* Mg3S2Se (space group P-3m1, #164): HSE06@PBE theoretical band gap 3.0 eV
* SnSi3C2Ge2 (space group Cmm2, #35): GFN1-xTB (tight binding) (remark: without LO-TO splitting) highest zone-center phonon 751 cm⁻¹
* ordered Ge0.75Sn0.25 (space group P6_3mc, #186): DFT (r2SCAN) density 5.410 g/cm³, mean distance to the nearest neighbour 2.506 Å, lattice constant a 4.173 Å, lattice constant c 13.70 Å, mean distance from the Sn site to its 4 nearest neighbours 2.613 Å
* LaSi (space group Cmcm), on the lattice of YbSi: DFT (r2SCAN) density of states within about 0.2 eV of the Fermi level 0.705 states/eV per atom, mean Fermi velocity 3.794 10⁵ m/s
* AsGa2AlN4 (space group Pm): DFT (LDA) (remark: doubtful: it includes the strain energy of another functional's geometry) formation energy -0.6 eV per atom
* ordered Ta0.5Nb0.5N (space group Pmm2, #25), -1.2% (100) biaxial strain: DFT (PBE) volume 11 Å³ per atom
* Ba3Sr2Cr5O14 (space group P-3m1): PBE+U formation energy -2.6 eV per atom
* Hf2Mg3O7 (space group Cmc2_1, #36): PBE0@PBE theoretical band gap 7.0 eV